Compound	Space group	System	Functional	Remark	Result
α-Al2O3	R-3c	F on O's site next to a vacancy of O, net spin 1 μB at charge +2 and 0 μB at charge +1	r2SCAN + one-dimensional multiphonon theory with HSE06 coupling	the pair isn't bound at some charges; other routes probably dominate; such values missed their lab check badly, and real capture can be far faster	direct multiphonon capture cross-section at 300 K (electron capture at charge +2) 7.4e-22 cm²; direct multiphonon capture cross-section at 300 K (hole capture at charge +1) 2.2e-23 cm²
Si2N2O	Cmc21	Ge on Si's site, net spin 0 μB at charge 0 and 1 μB at charge -1	HISS + one-dimensional multiphonon theory with HSE06 coupling	one charge is never the lowest (negative U); from an extrapolated curve; such values missed their lab check badly, and real capture can be far faster	direct multiphonon capture cross-section at 300 K (electron capture at charge 0) 9.2e-19 cm²
rutile TiO2	P42/mnm	Ni on Ti's site, net spin 1 μB at charge +1 and 0 μB at charge 0	DD-r2SCAN + one-dimensional multiphonon theory with HSE06 coupling	one charge is never the lowest (negative U); the spin is unsure; the same atoms are lower as another defect; depends on the cell's size; the host also self-traps holes; from an extrapolated curve; such values missed their lab check badly, and real capture can be far faster	direct multiphonon capture cross-section at 300 K (hole capture at charge 0) 2.6e-15 cm²
rutile SnO2	P42/mnm	Au on Sn's site, net spin 0 μB at charge +1 and 1 μB at charge 0	r2SCAN + one-dimensional multiphonon theory with HSE06 coupling	the carrier changes its orbital on the way; from an extrapolated curve; such values missed their lab check badly, and real capture can be far faster	direct multiphonon capture cross-section at 300 K (electron capture at charge +1) 4.1e-15 cm²
HfZrO4	Pc, monoclinic	point defect Sc_Hf, total magnetization (μB): 2 for q = +1, 1 for q = 0	HISS + one-dimensional multiphonon theory with HSE06 coupling	the same atoms are lower as another defect; the host also self-traps holes; such values missed their lab check badly, and real capture can be far faster	direct multiphonon capture cross-section at 300 K (hole capture at charge 0) 1.4e-14 cm²
monoclinic HfO2	-	In_Hf–Nb_Hf, total magnetization (μB): 0 for q = 0, 1 for q = -1	HISS + one-dimensional multiphonon theory with HSE06 coupling	such values missed their lab check badly, and real capture can be far faster	direct multiphonon capture cross-section at 300 K (electron capture at charge 0) 2.6e-17 cm²
4H-SiC	P63mc	P on C's site next to interstitial H, on the quasi-cubic site of C, net spin 1 μB at charge +1 and 0 μB at charge 0, in a metastable form at charge +1	r2SCAN + one-dimensional multiphonon theory with HSE06 coupling	one charge is never the lowest (negative U); other routes probably dominate; such values missed their lab check badly, and real capture can be far faster	direct multiphonon capture cross-section at 300 K (electron capture at charge +1) 8.1e-23 cm²
alpha-GaN	-	Ge_Ga–Mn_Ga, total magnetization (μB): 3 for q = +2, 4 for q = +1	r2SCAN + one-dimensional multiphonon theory with HSE06 coupling	the pair isn't bound at some charges; from an extrapolated curve; other routes probably dominate; such values missed their lab check badly, and real capture can be far faster	direct multiphonon capture cross-section at 300 K (electron capture at charge +2) 4.5e-21 cm²
rutile GeO2	-	point defect V_O, total magnetization (μB): 1 for q = +1, 0 for q = 0	HSE06 + one-dimensional multiphonon theory	one charge is never the lowest (negative U); from an extrapolated curve; near or past the s-wave limit, so it only shows fast capture; such values missed their lab check badly, and real capture can be far faster	direct multiphonon capture cross-section at 300 K (electron capture at charge +1) 2.4e-12 cm²; direct multiphonon capture cross-section at 150 K (electron capture at charge +1) 5.2e-12 cm²; direct multiphonon capture cross-section at 450 K (electron capture at charge +1) 1.5e-12 cm²; direct multiphonon capture coefficient at 300 K (electron capture at charge +1) 5.4e-05 cm³/s; activation energy of the capture cross-section near 300 K (electron capture at charge +1) -0.03 eV
monoclinic Ga2O3	-	point defect P_O, at the O site with 3 Ga neighbors (average distance 1.91 Å), spin moment 1 μB in the +2 charge state and 0 μB in the +1 charge state, with the +1 charge state in a metastable structure	r2SCAN + one-dimensional multiphonon theory with HSE06 coupling	one charge is never the lowest (negative U); other routes probably dominate; such values missed their lab check badly, and real capture can be far faster	direct multiphonon capture cross-section at 300 K (electron capture at charge +2) 1.3e-15 cm²
w-AlN	-	Mg_Al–H_i, total magnetization (μB): 1 for q = +1, 0 for q = 0	HSE06 + one-dimensional multiphonon theory	such values missed their lab check badly, and real capture can be far faster	direct multiphonon capture cross-section at 300 K (hole capture at charge 0) 4.3e-15 cm²; direct multiphonon capture cross-section at 150 K (hole capture at charge 0) 3.9e-15 cm²; direct multiphonon capture cross-section at 450 K (hole capture at charge 0) 5.7e-15 cm²; direct multiphonon capture coefficient at 300 K (hole capture at charge 0) 4e-08 cm³/s; activation energy of the capture cross-section near 300 K (hole capture at charge 0) 0.02 eV
cubic BN	F-43m, cubic	point defect Ti_B, total magnetization (μB): 1 for q = 0, 2 for q = -1	HSE06 + one-dimensional multiphonon theory	such values missed their lab check badly, and real capture can be far faster	direct multiphonon capture cross-section at 300 K (electron capture at charge 0) 9.3e-18 cm²; direct multiphonon capture cross-section at 150 K (electron capture at charge 0) 1.3e-17 cm²; direct multiphonon capture cross-section at 450 K (electron capture at charge 0) 7.3e-18 cm²; direct multiphonon capture coefficient at 300 K (electron capture at charge 0) 1.7e-10 cm³/s; activation energy of the capture cross-section near 300 K (electron capture at charge 0) -0.01 eV
diamond cubic Si	Fd-3m	As on Si's site next to Pt on Si's site, net spin 1 μB at charge 0 and 2 μB at charge -1	HSE06 + one-dimensional multiphonon theory	the spin is unsure; such values missed their lab check badly, and real capture can be far faster	direct multiphonon capture cross-section at 300 K (electron capture at charge 0) 1.9e-15 cm²; direct multiphonon capture cross-section at 150 K (electron capture at charge 0) 3.4e-15 cm²; direct multiphonon capture cross-section at 450 K (electron capture at charge 0) 1.3e-15 cm²; direct multiphonon capture coefficient at 300 K (electron capture at charge 0) 3.9e-08 cm³/s; activation energy of the capture cross-section near 300 K (electron capture at charge 0) -0.02 eV
monoclinic InGaZnO4	P2/m, monoclinic	N_O–V_Zn, ordered-cation cell, O site, neighbours 2 Ga + 2 Zn, d_avg = 2.03 Å, M = 0 μB (q = -1), M = 1 μB (q = -2), metastable at q = -1	HISS + one-dimensional multiphonon theory with HSE06 coupling	one charge is never the lowest (negative U); a lower electronic state was found; near or past the s-wave limit, so it only shows fast capture; such values missed their lab check badly, and real capture can be far faster	direct multiphonon capture cross-section at 300 K (hole capture at charge -2) 1.5e-13 cm²
zinc-blende GaP	F-43m	interstitial P, net spin 0 μB at charge +1 and 1 μB at charge 0, in a metastable form at charge 0	r2SCAN + one-dimensional multiphonon theory with HSE06 coupling	the carrier changes its orbital on the way; from an extrapolated curve; other routes probably dominate; near or past the s-wave limit, so it only shows fast capture; such values missed their lab check badly, and real capture can be far faster	direct multiphonon capture cross-section at 300 K (electron capture at charge +1) 2.1e-13 cm²
diamond-cubic Ge	-	S_Ge–Sn_Ge, total magnetization (μB): 1 for q = +1, 0 for q = 0	DD-r2SCAN + one-dimensional multiphonon theory with HSE06 coupling	it has rearranged away from the named sites; one vibration describes it poorly; such values missed their lab check badly, and real capture can be far faster	direct multiphonon capture cross-section at 300 K (hole capture at charge 0) 9.8e-15 cm²